{"compound": "KAsF6", "space_group": "C2/m", "system": "(010) surface, 7.7 Å film", "method": "LDA", "theoretical band gap [eV]": 5.72}
{"compound": "(11-20) Bi1 Se2 Ti1 surface", "space_group": "P-6m2, no. 187", "system": "3.5 Å film", "method": "HSE06", "remark": "doubtful: it includes the strain energy of another functional's geometry", "surface energy [J/m²]": 0.52}
{"compound": "NiCuSb2", "space_group": "P-3m1", "system": "(11-20) surface, 8.1 Å film", "method": "PBEsol", "work function [eV]": 4.58}
{"compound": "Pd4 Sc5 Si6", "space_group": "C2/m, no. 12", "system": "point defect O_i^{0}, 30-atom cell", "method": "AM05", "density of states within about 0.4 eV of the Fermi level [states/eV per atom]": 0.364}
{"compound": "(100) Bi1 Ga2 Sn2 surface", "space_group": "P4/mbm, no. 127", "system": "8.6 Å film", "method": "r2SCAN+SOC", "density of states within about 0.2 eV of the Fermi level [states/eV per atom]": 0.453}
{"compound": "(101) Ag1 Al1 La4 surface", "space_group": "P4/mmm, no. 123", "system": "10.9 Å film", "method": "WC", "density of states within about 0.2 eV of the Fermi level [states/eV per atom]": 1.247}
{"compound": "BaSrZnSeO6", "space_group": "F-43m", "method": "MACE-MPA-0 (machine-learned potential)", "elastic Debye temperature [K]": 439.2}
{"compound": "anhydrous lithium hydroxide", "space_group": "P4/nmm, no. 129", "system": "point defect Vac_H^{0}, 24-atom cell", "method": "B1WC", "remark": "doubtful", "theoretical widest gap near the Fermi level [eV]": 2.974}